| formula | case | theory | result |
|---|---|---|---|
| the third intermediate in the aqueous cleavage of the Si-Si bond of Si(OSiH3)2(SiH3)-SiH3 (a cluster model of silicon under its native oxide) by F⁻ | 3 further explicit waters, etchant at 1 mol/L, associative path; at this point: with the bond broken and a new group on the center | B3LYP-D4/C-PCM | Si–Si distance to the leaving group 4.219 Å; Si–F distance to the incoming group 1.730 Å; angle between the newly bound group and the leaving group at the reaction center 131 deg |
| third transition state in the aqueous cleavage of the Si-Si bond of SiF3-SiH2CH3 (a cluster model of carbon-doped silicon) by water | 3 further explicit waters, in pure water, associative path; at this point: Si-Si breaks and H transfer | B3LYP-D4/C-PCM | Si–Si distance to the leaving group 2.890 Å; imaginary frequency magnitude 1140 cm⁻¹ |
| intermediate in the aqueous oxidation of the Si-Si bond of SiH3-SiH3 (a cluster model of silicon) by HO2⁻ | 4 further explicit waters, etchant at 1 mol/L, multistep oxidation; at this point: adduct | B3LYP-D4/C-PCM | Si–Si distance to the leaving group 2.350 Å; Si–O distance to the incoming group 1.971 Å; angle between the newly bound group and the leaving group at the reaction center 93 deg |
| second intermediate (Int2) in aqueous F⁻ cleavage of the Si-Si bond in the SiH(SiH3)2-SiH3 silicon cluster model | 4 further explicit waters, etchant at 1 mol/L, associative path; at this point: with the bond broken and a new group on the center | B3LYP-D4/C-PCM | Si–Si distance to the leaving group 3.486 Å; Si–F distance to the incoming group 1.686 Å; angle between the newly bound group and the leaving group at the reaction center 162 deg |